Calculated properties

| Compound | Case | Functional | Remark | Result |
|---|---|---|---|---|
| non-polar orthorhombic (Pbcn) HfO2 with N on 3.12% of the anion sites and H on 3.12% of the anion sites | σ = 0, Hf32O60N2H2 supercell | HSE06 on r²SCAN+rVV10 geometries | not checked against measurements | theoretical bandgap energy (counting any defect levels) 5.27 eV |
| amorphous multicomponent oxide with In, Ga and Zn cations in a mole ratio of 10:1:1 | O atom (bonded to 4 In; 2.86 Å from the defect) at an O vacancy holding one H (charge -1; as H on metal; the missing O was bonded to 4 In; nearest metals In at 2.0 Å, In at 2.4 Å, Zn at 2.6 Å, In at 2.8 Å and In at 2.8 Å) | DFT (r2SCAN) | such values missed their lab check; a learned potential made the glass; it may ionize in a larger cell; metals trap two of the electrons, and in HSE06 such forms are almost never as stable as charge +1; includes a lasting rearrangement of the glass | oxygen-17 quadrupolar coupling C_Q -3.82 MHz; EFG asymmetry parameter η 0.67 |